At the MACE-MPA-0 (machine-learned potential) level, SnHgZn2 (space group Cm) shows an atomic volume of 21.7 A^3/atom.